Within r2SCAN, TiFeCo2 [P4/mmm, #123] is found to have a total magnetic moment per atom of 1.43 μ_B/atom. elpasolite Cs2LiLaCl6 [Fm-3m] was studied in r2SCAN+rVV10, where its total magnetic moment per atom equals 0.00 μ_B/atom. Mg2Ru4SnSb [R-3m, #166] was studied in r2SCAN, where its total magnetic moment per atom equals 0.00 μ_B/atom. FeTlAs [P-1] was studied in r2SCAN, where its total magnetic moment per atom equals 0.00 μ_B/atom. Within PBE, DyPt2Ga [P6_3/mmc, #194] (remark: 4f moments left out) is found to have a total magnetic moment per atom of 0.00 μ_B/atom. Within r2SCAN+rVV10, Ca2Yb2Sb2O [I4/mmm, #139] is found to have a total magnetic moment per atom of 0.00 μ_B/atom. Within r2SCAN, SrCu2Sb2 [P4/nmm, #129] is found to have a total magnetic moment per atom of 0.00 μ_B/atom. wurtzite barium oxide was studied in PBE, where its total magnetic moment per atom equals 0.00 μ_B/atom.